crystal  symmetry  case  functional  remark  quadrupole coupling eQVzz/h of ²⁷Al [MHz]  net spin on the atom (in its Voronoi cell) [electrons]
α-Al₂O₃  R3̄c, no. 167  vacancy-vacancy pair (V_{O}–V_{O}), charge -1, spin 1/2, about Ci symmetry, nucleus: Al with 6 O at 1.84 to 1.98 Å, 5.52 Å from the atom with the most spin, mean of 2 alike  r2SCAN on HSE06 geometries  -  2.45  0.003
wurtzite AlN  P6₃mc, no. 186  As atom occupying an Al lattice site (As_{Al}), charge -3, spin 1/2, about C1 symmetry, nucleus: Al with 4 N at 1.84 to 1.92 Å, 2.73 Å from the atom with the most spin  PBEsol on HSE06 geometries  this charge is never the stable one  -5.48  0.025